DFT results

Within DFT-PBEsol, a (111)-oriented surface of fcc Sn (t_film = 8.2 Å) is found to have a mean nearest-neighbor separation of 3.156 Å, a distance between the top and bottom atomic planes of the slab of 4.994 Å and a minimum interatomic distance of 3.156 Å.